formula	case	theory	remark	Arrhenius activation energy of the reaction from the adsorbed state (400 °C) [eV]	log10 of the rate constant of the reaction from the adsorbed state in s⁻¹ (400 °C)	log10 of the reverse rate constant in s⁻¹ (400 °C)	log10 of the reaction probability per collision (400 °C)
amorphous SiO$_{2}$ with 4.1 OH/nm²	reaction O-[C6H12BO2]* + MoCl5 → O-MoCl4* + [C6H12BO2]Cl at a full inhibitor layer of pinacolborane (bound by HBpin + H* → BC6H12O2* + H2; 2.8 per nm²), 1.45 nm² cell, gas at 10 Pa	transition-state theory on HSE06-D3(BJ)//r2SCAN+rVV10	not checked against measurements; one patch of a glass that a learned potential made; the reference layer relaxed to a lower form; the slab has a lower form; with estimated vibrations	2.22	-4.4	6.7	-16.4
amorphous Si3N4 with 4.3 NH2 and 4.3 NH per nm²	reaction N-H* + MoO2Br2 → N-MoO2Br* + HBr at a full inhibitor layer of acetic acid (bound by AcOH + NH2* → C2H3O2* + NH3; 4.3 per nm²), 1.16 nm² cell, gas at 10 Pa	transition-state theory on rev-vdW-DF2//r2SCAN+rVV10	not checked against measurements; its edge-sharing tetrahedra may be unusually reactive; one patch of a glass that a learned potential made; the slab has a lower form; with estimated vibrations	1.45	2.4	9.9	-9.7